We ran r2SCAN on hcp Ru, (30-31)[1-210] symmetric tilt GB (pulled along its normal at 0 K with the lateral lattice held, 60-site bicrystal 2.7 Å across at its narrowest with boundaries 12 Å apart, 450 eV cutoff, strain counted from the clean bicrystal's length) (remark: a lower structure of the boundary may exist; the cell's two boundaries interact) and found that its distance between the Ru-Ru neighbours that the load stretches most (at 0% strain) is 3.07 Å and its radius of the largest void, to the nearest nucleus (at 0% strain) is 2.1 Å.